r²SCAN gives Ir3Si2Y (P6/mmm, no. 191) an yttrium 4d occupation number per atom of 2.0, an occupied Y 4d band centre relative to EF of -3.07 eV, an iridium 5d occupation number per atom of 8.1, an occupied Ir 5d band centre relative to EF of -3.50 eV, a silicon 3p occupation number per atom of 2.7 and an occupied Si 3p band centre relative to EF of -5.03 eV.

r2SCAN+rVV10 predicts that Br6KRbTh (P-31c, no. 163) has a rubidium 4p occupation number per atom of 6.0, a normalized first moment of the occupied Rb 4p projected density of states about the VBM of -8.85 eV, a potassium 3p occupation number per atom of 6.0, a normalized first moment of the occupied K 3p projected density of states about the VBM of -11.52 eV, a thorium 6d occupation number per atom of 2.1 and a thorium 5f occupation number per atom of 0.6.